Crystal & Space group & Case & Functional & Remark & Result \\
\hline
Ta2N & P-31m, #162 & manganese impurity atoms dissolved, element-rich limits at μi = μi(pure element) or where a vacancy formation energy reaches zero, other compounds neglected & RPBE on r²SCAN geometries & not checked against measurements & activation energy for interstitial diffusion at equilibrium under Ta-rich conditions, referenced to the most stable site 4.78 eV; activation energy for interstitial diffusion at equilibrium under N-rich conditions, referenced to the most stable site 5.96 eV \\
ZrN & Fm-3m & dissolved W, rich limits set by the pure elements or spontaneous vacancies, ignoring other compounds & RPBE on r²SCAN geometries & not checked against measurements & activation energy for interstitial diffusion at equilibrium under Zr-rich conditions, referenced to the most stable site 8.46 eV; activation energy for interstitial diffusion at equilibrium under N-rich conditions, referenced to the most stable site 10.43 eV \\
W & Pm-3n & dissolved Cu & RPBE on r²SCAN geometries & the same calculation in r2SCAN missed its lab check & equilibrium Ea for interstitial diffusion, from the ground-state site 5.14 eV \\
TaN & P-6m2, #187 & tungsten impurity atoms dissolved, element-rich limits at μi = μi(pure element) or where a vacancy formation energy reaches zero, other compounds neglected & PBEsol on r²SCAN geometries & not checked against measurements & activation energy for interstitial diffusion at equilibrium under Ta-rich conditions, referenced to the most stable site 14.65 eV; activation energy for interstitial diffusion at equilibrium under N-rich conditions, referenced to the most stable site 17.32 eV \\
CoSi2 & Fm-3m, #225 & manganese impurity atoms dissolved, element-rich limits at μi = μi(pure element) or where a vacancy formation energy reaches zero, other compounds neglected & optB86b-vdW on r²SCAN geometries & not checked against measurements & activation energy for interstitial diffusion at equilibrium under Co-rich conditions, referenced to the most stable site 2.86 eV; activation energy for interstitial diffusion at equilibrium under Si-rich conditions, referenced to the most stable site 2.86 eV \\
TaSi2 & P6222, #180 & germanium impurity atoms dissolved, element-rich limits at μi = μi(pure element) or where a vacancy formation energy reaches zero, other compounds neglected & r2SCAN meta-GGA & not checked against measurements & activation energy for interstitial diffusion at equilibrium under Ta-rich conditions, referenced to the most stable site 5.81 eV; activation energy for interstitial diffusion at equilibrium under Si-rich conditions, referenced to the most stable site 5.12 eV \\
TaC & Fm-3m, #225 & titanium impurity atoms dissolved, element-rich limits at μi = μi(pure element) or where a vacancy formation energy reaches zero, other compounds neglected & optB86b-vdW on r²SCAN geometries & not checked against measurements & activation energy for interstitial diffusion at equilibrium under Ta-rich conditions, referenced to the most stable site 11.21 eV; activation energy for interstitial diffusion at equilibrium under C-rich conditions, referenced to the most stable site 11.80 eV \\
Ti2N & P42/mnm, #136 & tin impurity atoms dissolved, element-rich limits at μi = μi(pure element) or where a vacancy formation energy reaches zero, other compounds neglected & PBEsol on r²SCAN geometries & not checked against measurements & activation energy for interstitial diffusion at equilibrium under Ti-rich conditions, referenced to the most stable site 2.81 eV; activation energy for interstitial diffusion at equilibrium under N-rich conditions, referenced to the most stable site 5.02 eV \\
Ti5Si3 & P63/mcm & dissolved Na, rich limits set by the pure elements or spontaneous vacancies, ignoring other compounds & PBEsol on r²SCAN geometries & not checked against measurements & activation energy for interstitial diffusion at equilibrium under Ti-rich conditions, referenced to the most stable site 1.30 eV; activation energy for interstitial diffusion at equilibrium under Si-rich conditions, referenced to the most stable site 2.65 eV \\
NiSi & Pnma, #62 & molybdenum impurity atoms dissolved, element-rich limits at μi = μi(pure element) or where a vacancy formation energy reaches zero, other compounds neglected & r2SCAN meta-GGA & not checked against measurements & activation energy for interstitial diffusion at equilibrium under Ni-rich conditions, referenced to the most stable site 3.69 eV; activation energy for interstitial diffusion at equilibrium under Si-rich conditions, referenced to the most stable site 4.63 eV \\
WSi2 & I4/mmm, #139 & molybdenum impurity atoms dissolved, element-rich limits at μi = μi(pure element) or where a vacancy formation energy reaches zero, other compounds neglected & optB86b-vdW on r²SCAN geometries & not checked against measurements; may not be converged with the cell's size; this route is in doubt & activation energy for interstitial diffusion at equilibrium under W-rich conditions, referenced to the most stable site 9.54 eV; activation energy for interstitial diffusion at equilibrium under Si-rich conditions, referenced to the most stable site 10.46 eV \\
Nb4N3 & I4/mmm, #139 & aluminum impurity atoms dissolved, element-rich limits at μi = μi(pure element) or where a vacancy formation energy reaches zero, other compounds neglected & optB86b-vdW on r²SCAN geometries & not checked against measurements & activation energy for interstitial diffusion at equilibrium under Nb-rich conditions, referenced to the most stable site 6.93 eV; activation energy for interstitial diffusion at equilibrium under N-rich conditions, referenced to the most stable site 8.94 eV \\
HfN & Fm-3m & dissolved Au, rich limits set by the pure elements or spontaneous vacancies, ignoring other compounds & RPBE on r²SCAN geometries & not checked against measurements & activation energy for interstitial diffusion at equilibrium under Hf-rich conditions, referenced to the most stable site 8.02 eV; activation energy for interstitial diffusion at equilibrium under N-rich conditions, referenced to the most stable site 8.13 eV \\
W2C & P-31m, #162 & molybdenum impurity atoms dissolved, element-rich limits at μi = μi(pure element) or where a vacancy formation energy reaches zero, other compounds neglected & optB86b-vdW on r²SCAN geometries & not checked against measurements & activation energy for interstitial diffusion at equilibrium under W-rich conditions, referenced to the most stable site 6.73 eV; activation energy for interstitial diffusion at equilibrium under C-rich conditions, referenced to the most stable site 6.81 eV \\
HfB2 & P6/mmm, #191 & ruthenium impurity atoms dissolved, element-rich limits at μi = μi(pure element) or where a vacancy formation energy reaches zero, other compounds neglected & PBEsol on r²SCAN geometries & not checked against measurements; may not be converged with the cell's size; this route is in doubt & activation energy for interstitial diffusion at equilibrium under Hf-rich conditions, referenced to the most stable site 7.62 eV; activation energy for interstitial diffusion at equilibrium under B-rich conditions, referenced to the most stable site 10.85 eV \\
Mo2N & I41/amd & dissolved Ta, rich limits set by the pure elements or spontaneous vacancies, ignoring other compounds & PBEsol on r²SCAN geometries & not checked against measurements; the host's order may not be its lowest; the perfect host can distort, which makes this less sure; the whole cell distorts, so it may depend on the cell's size; a lower, rearranged form of the interstitial may be missing; this route is in doubt & activation energy for interstitial diffusion at equilibrium under Mo-rich conditions, referenced to the most stable site 8.51 eV; activation energy for interstitial diffusion at equilibrium under N-rich conditions, referenced to the most stable site 8.81 eV \\
Ta & P42/mnm, #136 & silicon impurity atoms dissolved & r2SCAN meta-GGA & this method missed its lab check & equilibrium Ea for interstitial diffusion, from the ground-state site 3.72 eV \\
TiC & Fm-3m, #225 & magnesium impurity atoms dissolved, element-rich limits at μi = μi(pure element) or where a vacancy formation energy reaches zero, other compounds neglected & r2SCAN meta-GGA & not checked against measurements & activation energy for interstitial diffusion at equilibrium under Ti-rich conditions, referenced to the most stable site 6.19 eV; activation energy for interstitial diffusion at equilibrium under C-rich conditions, referenced to the most stable site 6.99 eV \\
TiSi2 & Fddd & dissolved Mn, rich limits set by the pure elements or spontaneous vacancies, ignoring other compounds & RPBE on r²SCAN geometries & not checked against measurements & activation energy for interstitial diffusion at equilibrium under Ti-rich conditions, referenced to the most stable site 2.18 eV; activation energy for interstitial diffusion at equilibrium under Si-rich conditions, referenced to the most stable site 3.20 eV \\
TiB2 & P6/mmm, #191 & aluminum impurity atoms dissolved, element-rich limits at μi = μi(pure element) or where a vacancy formation energy reaches zero, other compounds neglected & RPBE on r²SCAN geometries & not checked against measurements; may not be converged with the cell's size; this route is in doubt & activation energy for interstitial diffusion at equilibrium under Ti-rich conditions, referenced to the most stable site 8.55 eV; activation energy for interstitial diffusion at equilibrium under B-rich conditions, referenced to the most stable site 11.37 eV \\
Hf & P63/mmc & dissolved Cu & PBEsol on r²SCAN geometries & the same calculation in r2SCAN missed its lab check; this route is in doubt & equilibrium Ea for interstitial diffusion, from the ground-state site 2.07 eV \\
Nb2N & P-31m, #162 & copper impurity atoms dissolved, element-rich limits at μi = μi(pure element) or where a vacancy formation energy reaches zero, other compounds neglected & PBEsol on r²SCAN geometries & not checked against measurements & activation energy for interstitial diffusion at equilibrium under Nb-rich conditions, referenced to the most stable site 2.78 eV; activation energy for interstitial diffusion at equilibrium under N-rich conditions, referenced to the most stable site 4.39 eV \\
TiN & Fm-3m, #225 & palladium impurity atoms dissolved, element-rich limits at μi = μi(pure element) or where a vacancy formation energy reaches zero, other compounds neglected & r2SCAN meta-GGA & not checked against measurements & activation energy for interstitial diffusion at equilibrium under Ti-rich conditions, referenced to the most stable site 6.73 eV; activation energy for interstitial diffusion at equilibrium under N-rich conditions, referenced to the most stable site 7.68 eV \\
Mo2C & Pbcn, #60 & copper impurity atoms dissolved, element-rich limits at μi = μi(pure element) or where a vacancy formation energy reaches zero, other compounds neglected & RPBE on r²SCAN geometries & not checked against measurements & activation energy for interstitial diffusion at equilibrium under Mo-rich conditions, referenced to the most stable site 3.75 eV; activation energy for interstitial diffusion at equilibrium under C-rich conditions, referenced to the most stable site 4.02 eV \\